First-principles data

chromium tungsten osmium sulfide (CrW$_5$Os$_2$S$_8$) (space group P1) | r2SCAN meta-GGA | average nearest-neighbor distance around Cr (CN = 5) 2.380 angstrom